DFT results

When rock-salt zinc oxide is calculated with r2SCAN (remark: doubtful: it includes the strain energy of another functional's geometry), the E − E(P42/mnm) is 81.70 meV per atom.